DFT (r2SCAN) run on body-centered cubic Au, substitutional Fe atom, 1/32 substitution (remark: doubtful: the run may have ended in a false, metastable or unconverged electronic or spin state) finished: DOS within ~0.4 eV of EF = 0.318 states/eV per atom, spin polarisation near the Fermi level = -15.28 %, M_tot per cell = 3.07 μ_B, largest atomic spin magnetic moment = 3.348 μ_B
DFT-PBEsol run on Sc₇P₃ (space group #186), W-on-Sc substitution (site 1 of 3), 1/28 substitution finished: DOS within ~0.4 eV of EF = 0.938 states/eV per atom